| formula | space group | system | method | result |
|---|---|---|---|---|
| FeB-type ZrSi | - | (010) biaxial strain, ε = -1.5% | PBE | density of states within about 0.2 eV of the Fermi energy 0.254 states/eV per atom; strain energy 6.982 meV/atom; average in-plane stress (σxx + σyy)/2 (tensile > 0) -4.345 GPa |
| Ag2CuTi | P4/mmm | at 16 GPa | r2SCAN | density of states within about 0.2 eV of the Fermi energy 0.950 states/eV per atom; spin polarization P close to the Fermi level 46.79 %; maximum site-projected spin moment 1.276 Bohr magnetons |
| TiRuCN | P6₃mc, No. 186 | - | SCAN | density of states within about 0.2 eV of the Fermi energy 0.413 states/eV per atom |
| InCuO₂ | R3m, No. 160 | external pressure of 1.5 GPa | LDA | density of states within about 0.2 eV of the Fermi energy 0.395 states/eV per atom; Fermi velocity averaged over the Fermi surface 1.900 10⁵ m/s |
| Pb₂TaCGe₂ | P3m1, No. 156 | - | PBE | density of states within about 0.2 eV of the Fermi energy 0.466 states/eV per atom |
| SnCoH₃ | Cmcm, No. 63 | - | LDA | density of states within about 0.2 eV of the Fermi energy 0.332 states/eV per atom |
| Ni₂PtMn | Pmm2, No. 25 | - | PBE | density of states within about 0.2 eV of the Fermi energy 0.919 states/eV per atom; Fermi velocity averaged over the Fermi surface 2.733 10⁵ m/s; spin polarization P close to the Fermi level -45.02 %; maximum site-projected spin moment 3.607 Bohr magnetons |
| WPtS4 | P-6m2 | +2% biaxial strain in the (0001) plane | PBEsol | density of states within about 0.2 eV of the Fermi energy 0.488 states/eV per atom |